r2SCAN+rVV10 gives the (110) surface of Pt2Ni3 (I4/mmm) (5.7 Å film) a WF of 5.27 eV. LDA gives the Ba$_{2}$PtNi (11-20) surface (R3m) (thickness t = 8.6 Å) a WF of 1.90 eV. v2-sregTM gives the (110) surface of MoPt4 (I4/mmm) (7.7 Å film) a WF of 5.16 eV. LDA predicts that the IrCo$_{7}$Ni$_{2}$ (100) surface (C2/m) (thickness t = 18.7 Å) has a WF of 4.24 eV. PBEsol predicts that the RhAg$_{8}$ (110) surface (I4/mmm) (thickness t = 12.0 Å) has a WF of 4.45 eV. HSE06 predicts that the Y$_{3}$Pt$_{2}$Ni (100) surface (P2$_{1}$/m) (thickness t = 10.9 Å) has a WF of 2.95 eV. N12 gives the Ag$_{5}$Cu$_{2}$ (100) surface (C2/m) (thickness t = 4.7 Å) a WF of 4.03 eV. r2SCAN gives the Mn$_{3}$Si$_{4}$ (001) surface (I4/mmm) (thickness t = 9.2 Å) a WF of 4.04 eV. r2SCAN predicts that the TiNi$_{5}$Cu$_{2}$ (100) surface (I4/mmm) (thickness t = 7.2 Å) has a WF of 4.61 eV. r2SCAN+rVV10 gives the TiIr$_{2}$In (110) surface (P4/mmm) (thickness t = 6.3 Å) a WF of 4.66 eV. r2SCAN+SOC predicts that the Rh$_{5}$Pt$_{2}$ (100) surface (I4/mmm) (thickness t = 5.4 Å) (remark: doubtful: the cells may differ in a second way, such as a distortion that only some of them made, so their differences needn't come from the stated change) has a WF of 5.11 eV. r2SCAN predicts that the (110) surface of ZrRuCoGa (F-43m) (4.3 Å film) has a WF of 4.05 eV. r2SCAN+SOC predicts that the Au$_{2}$Cu (001) surface (I4/mmm) (thickness t = 5.5 Å) has a WF of 5.02 eV. r2SCAN gives the Hf$_{3}$NbC$_{2}$Si$_{2}$ (11-20) surface (P3m1) (thickness t = 8.0 Å) a WF of 3.47 eV. r2SCAN+SOC gives the YAuSi (11-20) surface (P-6m2) (thickness t = 8.5 Å) a WF of 3.98 eV. HSE06 predicts that the Ta$_{2}$W$_{3}$Mo$_{2}$ (0001) surface (R-3m) (thickness t = 12.9 Å) has a WF of 4.04 eV. LDA predicts that the (10-10) surface of MgPdGa (P-62m) (21.3 Å film) has a WF of 4.48 eV. HSE06 gives the K2NiF4-type distrontium ruthenate (001) surface (thickness t = 19.0 Å) a WF of 2.97 eV. r2SCAN predicts that the Y$_{6}$GeTe$_{3}$Se$_{2}$ (010) surface (C2/m) (thickness t = 6.2 Å) has a WF of 2.69 eV. HSE06 gives the NbW$_{3}$Mo$_{6}$ (010) surface (P2$_{1}$/m) (thickness t = 4.4 Å) a WF of 4.51 eV. vdW-DF-cx predicts that the Ca$_{2}$MgNi$_{2}$ (100) surface (Immm) (thickness t = 6.2 Å) has a WF of 3.38 eV. HISS predicts that the Ni$_{2}$Cu (001) surface (I4$_{1}$/amd) (thickness t = 5.2 Å) (remark: doubtful) has a WF of 4.16 eV. rev-vdW-DF2 predicts that the RuRh$_{3}$ (0001) surface (P6$_{3}$/mmc) (thickness t = 6.5 Å) has a WF of 5.56 eV. r2SCAN gives the Hf$_{2}$WGa$_{2}$ (100) surface (P4/mbm) (thickness t = 3.4 Å) a WF of 4.07 eV.